r2SCAN predicts that tetragonal Ta4NiSi [P4/mcc] has an imaginary dielectric function ε2 (interband only) at 0.5 eV of 65, an imaginary dielectric function ε2 (interband only) at 0.75 eV of 40, an imaginary dielectric function ε2 (interband only) at 1 eV of 39, an imaginary dielectric function ε2 (interband only) at 1.25 eV of 35, an imaginary dielectric function ε2 (interband only) at 1.5 eV of 34 and an imaginary dielectric function ε2 (interband only) at 2 eV of 26.